First-principles data

According to DFT (r2SCAN), Mg₂HgZnS₄ in No. 156 (under an applied pressure of 1 GPa) has a lowest optical-branch frequency at the BZ center (negative for an imaginary mode) of 27.06 cm⁻¹, a one-third of the trace of the high-frequency dielectric tensor of 5.047 and a long-wavelength index of refraction (isotropic average) of 2.247.
According to DFT (LDA), PdSeO₄ in No. 15 (+1.2% uniaxial strain parallel to [100]) has a calculated direct gap E_g,dir of 1.442 eV.
At the DFT (r2SCAN) level, HfZr2TiO8 in I-42m (+2% biaxial strain in the (001) plane) shows a lowest optical-branch frequency at the BZ center (negative for an imaginary mode) of 89.82 cm⁻¹.
At the PET-MAD-S 1.6 (machine-learned potential) level, Zr₂Ti₃WC₆ in No. 123 shows a lowest optical-branch frequency at the BZ center (negative for an imaginary mode) of 71.87 cm⁻¹.
According to HSE06+D3, HfMo2O8 in P-3m1 (-3.6% biaxial strain in the (0001) plane) (remark: without LO-TO splitting) has a highest optical phonon frequency at Γ of 1090 cm⁻¹.
At the DFT (LDA) level, AgInSn in Ima2 shows a near-Fermi-level density of states (DOS, window half-width ≈ 0.2 eV) of 0.387 states/eV per atom.
At the GW (G0W0 from HSE06) level, tetragonal KN3 in I4/mcm (-2% uniaxial strain along [100]) shows a calculated direct gap E_g,dir of 7.732 eV.
According to PET-OMat-S (machine-learned potential), TaW₂ReP₄ in No. 187 has a volume per atom of 15 A^3/atom.